DFT results

- As6 Ir1 Rh1 (space group C2/m, monoclinic), 193Ir Mössbauer spectrum: r2SCAN δ(Ir) relative to metallic Ir -0.05 mm/s
- Ir2 Ru1 W3 (space group P4/mmm, tetragonal), 193Ir Mössbauer spectrum: r2SCAN δ(Ir) relative to metallic Ir 0.76 mm/s
- La3NiIr (space group C2/m), 193Ir Mössbauer spectrum: r2SCAN δ(Ir) relative to metallic Ir 3.41 mm/s
- Ge1 Ir1 La1 (space group Pnma, orthorhombic), 193Ir Mössbauer spectrum: r2SCAN δ(Ir) relative to metallic Ir 0.56 mm/s